{"compound": "C36H20F4N10O8", "space_group": "P-1", "method": "r2SCAN+rVV10", "minimum C–H interatomic distance [Å]": 1.08, "minimum C–N interatomic distance [Å]": 1.17, "minimum O–N interatomic distance [Å]": 1.22, "minimum C–F interatomic distance [Å]": 1.34, "C–C nearest-neighbor distance [Å]": 1.38}
{"compound": "tetragonal intermetallic CeNi2Sn2", "space_group": "I4/mmm, #139", "method": "r²SCAN", "minimum Ni–Sn interatomic distance [Å]": 2.50, "minimum Ce–Ni interatomic distance [Å]": 3.41}
{"compound": "trigonal gallium aluminum vanadium fluoride (GaAlVF6)", "space_group": "P312, #149", "method": "r2SCAN+U", "minimum Al–F interatomic distance [Å]": 1.82, "minimum V–F interatomic distance [Å]": 2.09, "minimum Ga–F interatomic distance [Å]": 2.62}
{"compound": "tetragonal As2 P1 Rb1 Zn4", "space_group": "P4/mmm, #123", "method": "r²SCAN", "minimum Zn–As interatomic distance [Å]": 2.48, "minimum Zn–P interatomic distance [Å]": 2.58, "minimum Rb–As interatomic distance [Å]": 3.64}
{"compound": "triclinic dysprosium zirconium oxide (Dy4Zr3O12)", "space_group": "P-1, #2", "method": "r²SCAN", "minimum Zr–O interatomic distance [Å]": 2.06, "minimum Dy–O interatomic distance [Å]": 2.22}
{"compound": "trigonal mercury manganese titanium iodide (HgMnTiI6)", "space_group": "P312, #149", "method": "r2SCAN+U+rVV10", "minimum Mn–I interatomic distance [Å]": 2.89, "minimum Ti–I interatomic distance [Å]": 2.90, "minimum Hg–I interatomic distance [Å]": 3.07}
{"compound": "orthorhombic hafnium rhodium antimonide (Hf2Rh5Sb)", "space_group": "Pbam, #55", "method": "r²SCAN", "minimum Rh–Sb interatomic distance [Å]": 2.64, "minimum Hf–Rh interatomic distance [Å]": 2.68}
{"compound": "cubic intermetallic SrCaPdAg", "space_group": "F-43m, #216", "method": "r²SCAN", "minimum Ca–Pd interatomic distance [Å]": 3.21, "minimum Sr–Ag interatomic distance [Å]": 3.21, "minimum Sr–Pd interatomic distance [Å]": 3.21}
{"compound": "cubic radium chromium plutonium oxide (Ra2CrPuO6)", "space_group": "Fm-3m, #225", "method": "r2SCAN+U", "minimum Cr–O interatomic distance [Å]": 2.04, "minimum Pu–O interatomic distance [Å]": 2.15, "minimum Ra–O interatomic distance [Å]": 2.97}
{"compound": "tetragonal intermetallic IrPd2Al3", "space_group": "P4/mmm, #123", "method": "r²SCAN", "minimum Ir–Al interatomic distance [Å]": 2.60, "minimum Pd–Al interatomic distance [Å]": 2.63}
{"compound": "orthorhombic barium erbium copper selenide (BaErCuSe3)", "space_group": "Cmcm, #63", "method": "r2SCAN+rVV10", "minimum Cu–Se interatomic distance [Å]": 2.44, "minimum Er–Se interatomic distance [Å]": 2.79, "minimum Ba–Se interatomic distance [Å]": 3.23}
{"compound": "Au4BiSb", "space_group": "Amm2", "method": "r²SCAN", "Au–Au nearest-neighbor distance [Å]": 2.84, "minimum Au–Sb interatomic distance [Å]": 2.85, "minimum Au–Bi interatomic distance [Å]": 2.96}
{"compound": "tetragonal lithium tantalum oxide (LiTaO3)", "space_group": "P4mm, #99", "method": "r²SCAN", "minimum Ta–O interatomic distance [Å]": 1.82, "minimum Li–O interatomic distance [Å]": 2.10}
{"compound": "tetragonal intermetallic PaCo2Ir", "space_group": "P4/mmm, #123", "method": "r²SCAN", "minimum Co–Ir interatomic distance [Å]": 2.76, "minimum Pa–Co interatomic distance [Å]": 2.76}
{"compound": "NaZnCrF6", "space_group": "P-31c", "method": "r2SCAN+U", "minimum Cr–F interatomic distance [Å]": 1.92, "minimum Zn–F interatomic distance [Å]": 2.03, "minimum Na–F interatomic distance [Å]": 2.32}
{"compound": "cubic gallium fluoride (GaF3)", "space_group": "Im-3, #204", "method": "r²SCAN", "minimum Ga–F interatomic distance [Å]": 1.89}
{"compound": "orthorhombic intermetallic Cu3Au", "space_group": "Pmmn, #59", "method": "r²SCAN", "Cu–Cu nearest-neighbor distance [Å]": 2.56, "minimum Cu–Au interatomic distance [Å]": 2.63}
{"compound": "cubic intermetallic TiV2Ru", "space_group": "F-43m, #216", "method": "r²SCAN", "minimum Ti–Ru interatomic distance [Å]": 2.64, "minimum Ti–V interatomic distance [Å]": 2.64, "V–V nearest-neighbor distance [Å]": 2.64}
{"compound": "monoclinic potassium technetium bromide (KTcBr3)", "space_group": "C2/m, #12", "method": "r2SCAN+rVV10", "Tc–Tc nearest-neighbor distance [Å]": 2.11, "minimum Tc–Br interatomic distance [Å]": 2.53, "minimum K–Br interatomic distance [Å]": 3.29}
{"compound": "trigonal lead manganese vanadium chloride (PbMnVCl6)", "space_group": "P-31c, #163", "method": "r2SCAN+U+rVV10", "minimum V–Cl interatomic distance [Å]": 2.49, "minimum Mn–Cl interatomic distance [Å]": 2.53, "minimum Pb–Cl interatomic distance [Å]": 2.89}
{"compound": "orthorhombic Ba2 Se5 Sn1 Te1", "space_group": "Cmc21, #36", "method": "r2SCAN+rVV10", "minimum Sn–Se interatomic distance [Å]": 2.57, "minimum Te–Se interatomic distance [Å]": 2.57, "minimum Ba–Se interatomic distance [Å]": 3.30}
{"compound": "tetragonal intermetallic SrMg2Ni2", "space_group": "I4/mmm, #139", "method": "r²SCAN", "Ni–Ni nearest-neighbor distance [Å]": 2.29, "minimum Mg–Ni interatomic distance [Å]": 2.69, "minimum Sr–Ni interatomic distance [Å]": 3.23}
{"compound": "triclinic C10H10N4", "space_group": "P-1, #2", "method": "r2SCAN+rVV10", "minimum C–H interatomic distance [Å]": 1.09, "minimum C–N interatomic distance [Å]": 1.33}
{"compound": "tetragonal intermetallic Pd7InBi2", "space_group": "I4/mmm, #139", "method": "r²SCAN", "minimum Pd–Bi interatomic distance [Å]": 2.77, "minimum Pd–In interatomic distance [Å]": 2.82, "Pd–Pd nearest-neighbor distance [Å]": 2.82}
{"compound": "tetragonal manganese palladium arsenide (MnPd5As)", "space_group": "P4/mmm, #123", "method": "r²SCAN", "minimum Pd–As interatomic distance [Å]": 2.49, "minimum Mn–Pd interatomic distance [Å]": 2.79, "Pd–Pd nearest-neighbor distance [Å]": 2.79}
{"compound": "monoclinic zinc chromium tungsten oxide (Zn2CrWO6)", "space_group": "P21/c, #14", "method": "r2SCAN+U", "minimum W–O interatomic distance [Å]": 1.94, "minimum Cr–O interatomic distance [Å]": 1.99, "minimum Zn–O interatomic distance [Å]": 1.99}
{"compound": "NaIn2PaBr8", "space_group": "P2/m", "method": "r2SCAN+rVV10", "minimum Pa–Br interatomic distance [Å]": 2.68, "minimum In–Br interatomic distance [Å]": 2.93, "minimum Na–Br interatomic distance [Å]": 2.99}
{"compound": "KCu2InF8", "space_group": "I422", "method": "r²SCAN", "minimum Cu–F interatomic distance [Å]": 1.89, "minimum In–F interatomic distance [Å]": 2.20, "minimum K–F interatomic distance [Å]": 2.59}
{"compound": "trigonal H2 I1 La1", "space_group": "P-3m1, #164", "method": "r2SCAN+rVV10", "minimum La–H interatomic distance [Å]": 2.38, "minimum H–I interatomic distance [Å]": 3.24}
{"compound": "KAuCl3", "space_group": "P21/c", "method": "r2SCAN+rVV10", "minimum Au–Cl interatomic distance [Å]": 2.31, "minimum K–Cl interatomic distance [Å]": 3.22}
{"compound": "rhombohedral N3 S1 Y4", "space_group": "R-3m, #166", "method": "r²SCAN", "minimum Y–N interatomic distance [Å]": 2.37, "minimum Y–S interatomic distance [Å]": 2.78}
{"compound": "rhombohedral intermetallic Sc4Rh2PtIn", "space_group": "R-3m, #166", "method": "r²SCAN", "minimum Sc–Pt interatomic distance [Å]": 2.74, "minimum Sc–Rh interatomic distance [Å]": 2.80, "minimum Sc–In interatomic distance [Å]": 2.92}